Calculated properties

Task: estimate the HSE06 hybrid DFT result for the (10-10) surface of RbAgF2 (R-3m) (3.5 Å film).
Answer: computed minimum direct energy gap 4.053 eV

Q: What does HSE06 hybrid DFT give for SnCuAg₂Se₄(100) (I4̄) (11.7 Å film)?
A: The computed minimum direct energy gap is 0.265 eV.